Simulation summary

Compound  Symmetry  Case  Method  Result
As4BrKO6  #191  -  the Bethe-Salpeter equation (on r2SCAN's bands)  binding energy of the lowest singlet exciton by the Bethe-Salpeter equation 0.631 eV; height of the first bright exciton above the lowest singlet 0.000 meV; total oscillator strength of the first bright exciton 6.19 per nm³; best-polarised oscillator strength of the first bright exciton 9.3 per nm³; height of the lowest singlet exciton above the lowest triplet 470.9 meV
CaLiN  #216  -  the Bethe-Salpeter equation (on r2SCAN's bands)  binding energy of the lowest singlet exciton by the Bethe-Salpeter equation 0.461 eV; height of the first bright exciton above the lowest singlet 69 meV; total oscillator strength of the first bright exciton 3.41 per nm³; height of the lowest singlet exciton above the lowest triplet 10.5 meV
As2CaO7Sr  #5  gap: G0W0  the Bethe-Salpeter equation (on r2SCAN's bands)  binding energy of the lowest singlet exciton by the Bethe-Salpeter equation 1.166 eV; height of the first bright exciton above the lowest singlet 46 meV; separation of the lowest singlet from the first that isn't dark 0.000 meV; total oscillator strength of the first bright exciton 0.11 per nm³; best-polarised oscillator strength of the first bright exciton 0.3 per nm³; height of the lowest singlet exciton above the lowest triplet 357.2 meV
InNaO3Sr  #12  -  the Bethe-Salpeter equation (on r2SCAN's bands)  binding energy of the lowest singlet exciton by the Bethe-Salpeter equation 0.353 eV; height of the first bright exciton above the lowest singlet 92 meV
Cs2O7W2  #166  gap: G0W0  the Bethe-Salpeter equation (on r2SCAN's bands)  binding energy of the lowest singlet exciton by the Bethe-Salpeter equation 3.294 eV; height of the first bright exciton above the lowest singlet 320 meV; separation of the lowest singlet from the first that isn't dark 0.000 meV; total oscillator strength of the first bright exciton 0.21 per nm³; best-polarised oscillator strength of the first bright exciton 0.6 per nm³; height of the lowest singlet exciton above the lowest triplet 473.4 meV
BCsH4  #216  -  the Bethe-Salpeter equation (on r2SCAN's bands)  binding energy of the lowest singlet exciton by the Bethe-Salpeter equation 1.457 eV; height of the first bright exciton above the lowest singlet 159 meV; total oscillator strength of the first bright exciton 10.51 per nm³
Br7Nb3S  #156  -  the Bethe-Salpeter equation (on r2SCAN's bands)  binding energy of the lowest singlet exciton by the Bethe-Salpeter equation 0.595 eV; separation of the lowest singlet from the first that isn't dark 0.000 meV; height of the lowest singlet exciton above the lowest triplet 402.0 meV
KO2Sc  #166  -  the Bethe-Salpeter equation (on r2SCAN's bands)  binding energy of the lowest singlet exciton by the Bethe-Salpeter equation 0.917 eV; height of the first bright exciton above the lowest singlet 0.000 meV; separation of the lowest singlet from the first that isn't dark 0.000 meV; total oscillator strength of the first bright exciton 1.73 per nm³; best-polarised oscillator strength of the first bright exciton 2.6 per nm³; height of the lowest singlet exciton above the lowest triplet 176.5 meV
Ba3F4Na2Te2  #139  -  the Bethe-Salpeter equation (on r2SCAN's bands)  binding energy of the lowest singlet exciton by the Bethe-Salpeter equation 0.485 eV; height of the first bright exciton above the lowest singlet 137 meV; total oscillator strength of the first bright exciton 2.78 per nm³; height of the lowest singlet exciton above the lowest triplet 69.3 meV
AlCl4Hg  #2  -  the Bethe-Salpeter equation (on r2SCAN's bands)  binding energy of the lowest singlet exciton by the Bethe-Salpeter equation 1.121 eV; height of the first bright exciton above the lowest singlet 0.000 meV; separation of the lowest singlet from the first that isn't dark 0.000 meV; total oscillator strength of the first bright exciton 1.37 per nm³; best-polarised oscillator strength of the first bright exciton 4.1 per nm³; height of the lowest singlet exciton above the lowest triplet 860.4 meV
Hg2O12S3Zn2  #5  -  the Bethe-Salpeter equation (on r2SCAN's bands)  binding energy of the lowest singlet exciton by the Bethe-Salpeter equation 0.765 eV; height of the first bright exciton above the lowest singlet 0.000 meV; separation of the lowest singlet from the first that isn't dark 0.000 meV; total oscillator strength of the first bright exciton 0.34 per nm³; best-polarised oscillator strength of the first bright exciton 1.0 per nm³; height of the lowest singlet exciton above the lowest triplet 817.6 meV
InF3·3H2O  #7  -  the Bethe-Salpeter equation (on r2SCAN's bands)  binding energy of the lowest singlet exciton by the Bethe-Salpeter equation 1.376 eV; height of the first bright exciton above the lowest singlet 0.000 meV; separation of the lowest singlet from the first that isn't dark 0.000 meV; total oscillator strength of the first bright exciton 0.14 per nm³; best-polarised oscillator strength of the first bright exciton 0.4 per nm³; height of the lowest singlet exciton above the lowest triplet 387.5 meV
N2NaNb  #122  -  the Bethe-Salpeter equation (on r2SCAN's bands)  binding energy of the lowest singlet exciton by the Bethe-Salpeter equation 0.321 eV; height of the first bright exciton above the lowest singlet 0.000 meV; separation of the lowest singlet from the first that isn't dark 0.000 meV; total oscillator strength of the first bright exciton 5.90 per nm³; best-polarised oscillator strength of the first bright exciton 8.9 per nm³; height of the lowest singlet exciton above the lowest triplet 95.9 meV
As3BGa2O12  #5  gap: G0W0  the Bethe-Salpeter equation (on r2SCAN's bands)  binding energy of the lowest singlet exciton by the Bethe-Salpeter equation 0.812 eV; height of the first bright exciton above the lowest singlet 469 meV; separation of the lowest singlet from the first that isn't dark 0.000 meV; height of the lowest singlet exciton above the lowest triplet 336.3 meV
KZr2(AsO4)3  R-3c  gap: G0W0  the Bethe-Salpeter equation (on r2SCAN's bands)  binding energy of the lowest singlet exciton by the Bethe-Salpeter equation 1.407 eV; height of the first bright exciton above the lowest singlet 272 meV; separation of the lowest singlet from the first that isn't dark 272 meV; total oscillator strength of the first bright exciton 0.18 per nm³; best-polarised oscillator strength of the first bright exciton 0.3 per nm³
β-MoO4Zn  -  gap: G0W0  the Bethe-Salpeter equation (on r2SCAN's bands)  binding energy of the lowest singlet exciton by the Bethe-Salpeter equation 0.398 eV; height of the first bright exciton above the lowest singlet 0.000 meV; separation of the lowest singlet from the first that isn't dark 0.000 meV; total oscillator strength of the first bright exciton 0.51 per nm³; best-polarised oscillator strength of the first bright exciton 1.5 per nm³; height of the lowest singlet exciton above the lowest triplet 105.3 meV
KCN  Pmmn  gap: G0W0  the Bethe-Salpeter equation (on r2SCAN's bands)  binding energy of the lowest singlet exciton by the Bethe-Salpeter equation 3.410 eV; height of the first bright exciton above the lowest singlet 0.000 meV; total oscillator strength of the first bright exciton 0.55 per nm³; height of the lowest singlet exciton above the lowest triplet 1369.0 meV
Ca2HN  #166  gap: G0W0  the Bethe-Salpeter equation (on r2SCAN's bands)  binding energy of the lowest singlet exciton by the Bethe-Salpeter equation 0.429 eV; height of the lowest singlet exciton above the lowest triplet 38.7 meV
K2HfSe3  R-3  gap: G0W0  the Bethe-Salpeter equation (on r2SCAN's bands)  binding energy of the lowest singlet exciton by the Bethe-Salpeter equation 0.440 eV; separation of the first bright exciton from the lowest singlet 0.000 meV; separation of the lowest singlet from the first that isn't dark 0.000 meV; total oscillator strength of the first bright exciton 2.26 per nm³; best-polarised oscillator strength of the first bright exciton 3.4 per nm³
SbF3  Imm2  -  the Bethe-Salpeter equation (on r2SCAN's bands)  binding energy of the lowest singlet exciton by the Bethe-Salpeter equation 1.567 eV; height of the first bright exciton above the lowest singlet 0.000 meV; total oscillator strength of the first bright exciton 7.58 per nm³; best-polarised oscillator strength of the first bright exciton 22.7 per nm³; height of the lowest singlet exciton above the lowest triplet 1542.4 meV
O4SnTlV  #160  -  the Bethe-Salpeter equation (on r2SCAN's bands)  binding energy of the lowest singlet exciton by the Bethe-Salpeter equation 0.743 eV; height of the first bright exciton above the lowest singlet 0.000 meV; total oscillator strength of the first bright exciton 3.06 per nm³; best-polarised oscillator strength of the first bright exciton 4.6 per nm³; height of the lowest singlet exciton above the lowest triplet 232.1 meV
CdLi4O3  #119  -  the Bethe-Salpeter equation (on r2SCAN's bands)  binding energy of the lowest singlet exciton by the Bethe-Salpeter equation 0.650 eV; height of the first bright exciton above the lowest singlet 0.000 meV; total oscillator strength of the first bright exciton 1.91 per nm³; best-polarised oscillator strength of the first bright exciton 2.9 per nm³; height of the lowest singlet exciton above the lowest triplet 157.8 meV
AlBO4Sn  #62  -  the Bethe-Salpeter equation (on r2SCAN's bands)  binding energy of the lowest singlet exciton by the Bethe-Salpeter equation 0.588 eV; height of the first bright exciton above the lowest singlet 48 meV; separation of the lowest singlet from the first that isn't dark 48 meV; total oscillator strength of the first bright exciton 4.85 per nm³; best-polarised oscillator strength of the first bright exciton 14.5 per nm³; height of the lowest singlet exciton above the lowest triplet 485.9 meV
ScOCl  P-6m2  -  the Bethe-Salpeter equation (on r2SCAN's bands)  binding energy of the lowest singlet exciton by the Bethe-Salpeter equation 0.569 eV; height of the first bright exciton above the lowest singlet 406 meV; separation of the lowest singlet from the first that isn't dark 406 meV; height of the lowest singlet exciton above the lowest triplet 14.6 meV
CrLiO4Rb  #159  -  the Bethe-Salpeter equation (on r2SCAN's bands)  binding energy of the lowest singlet exciton by the Bethe-Salpeter equation 3.188 eV; height of the first bright exciton above the lowest singlet 442 meV; separation of the lowest singlet from the first that isn't dark 442 meV; total oscillator strength of the first bright exciton 0.21 per nm³; best-polarised oscillator strength of the first bright exciton 0.6 per nm³; height of the lowest singlet exciton above the lowest triplet 488.5 meV
Br2HgMg  #166  -  the Bethe-Salpeter equation (on r2SCAN's bands)  binding energy of the lowest singlet exciton by the Bethe-Salpeter equation 0.538 eV; height of the first bright exciton above the lowest singlet 0.000 meV; total oscillator strength of the first bright exciton 7.13 per nm³; best-polarised oscillator strength of the first bright exciton 10.7 per nm³
Na2PdCl4  Cmmm  -  the Bethe-Salpeter equation (on r2SCAN's bands)  binding energy of the lowest singlet exciton by the Bethe-Salpeter equation 1.419 eV; height of the first bright exciton above the lowest singlet 992 meV; height of the lowest singlet exciton above the lowest triplet 551.7 meV
Na2TiO3  P21/c  gap: G0W0  the Bethe-Salpeter equation (on r2SCAN's bands)  binding energy of the lowest singlet exciton by the Bethe-Salpeter equation 1.972 eV; height of the first bright exciton above the lowest singlet 0.000 meV; separation of the lowest singlet from the first that isn't dark 0.000 meV; total oscillator strength of the first bright exciton 0.12 per nm³; best-polarised oscillator strength of the first bright exciton 0.4 per nm³; height of the lowest singlet exciton above the lowest triplet 61.0 meV
Cl6Cs2Ti  #225  -  the Bethe-Salpeter equation (on r2SCAN's bands)  binding energy of the lowest singlet exciton by the Bethe-Salpeter equation 1.914 eV; height of the first bright exciton above the lowest singlet 413 meV; total oscillator strength of the first bright exciton 0.68 per nm³; height of the lowest singlet exciton above the lowest triplet 179.4 meV
Li4AlH3O2  R-3m  -  the Bethe-Salpeter equation (on r2SCAN's bands)  binding energy of the lowest singlet exciton by the Bethe-Salpeter equation 0.762 eV; height of the first bright exciton above the lowest singlet 0.000 meV; total oscillator strength of the first bright exciton 11.58 per nm³
CaCsH3  #194  -  the Bethe-Salpeter equation (on r2SCAN's bands)  binding energy of the lowest singlet exciton by the Bethe-Salpeter equation 1.346 eV; height of the first bright exciton above the lowest singlet 90 meV; total oscillator strength of the first bright exciton 4.34 per nm³; best-polarised oscillator strength of the first bright exciton 6.5 per nm³; height of the lowest singlet exciton above the lowest triplet 381.6 meV
tetragonal scheelite BiVO4  I41/a  -  the Bethe-Salpeter equation (on r2SCAN's bands)  binding energy of the lowest singlet exciton by the Bethe-Salpeter equation 0.315 eV; height of the first bright exciton above the lowest singlet 0.000 meV; total oscillator strength of the first bright exciton 4.30 per nm³; height of the lowest singlet exciton above the lowest triplet 54.6 meV